Calculated properties

1. SnPbSeTe, sheet: PBEsol (remark: doubtful) electron affinity χ 3.72 eV
2. cubic InP (space group No. 216), strained +1.2% in shear between [110] and [001]: PBE lowest optical phonon frequency at Γ (imaginary shown as negative) 281.8 cm⁻¹
3. trigonal ordered Ga$_{0.5}$Al$_{0.5}$As$_{0.5}$Sb$_{0.5}$ (space group No. 156), under biaxial strain of -1% in the (0001) plane: HSE06@PBE calculated bandgap 0.97 eV
4. ZnGeSi2N4 (space group I-4), uniaxial strain ∥ [001]: -3%: vdW-DF-cx (remark: doubtful) D(E) averaged from about 0.2 eV below to about 0.2 eV above E$_F$ 0.065 states/eV per atom